Simulation summary

cubic YTaRu2 in Fm-3m, #225 by r2SCAN -> incompressibility 190 GPa
cubic NdCu3Ga4O12 in Im-3, #204 by r2SCAN+U -> incompressibility 218 GPa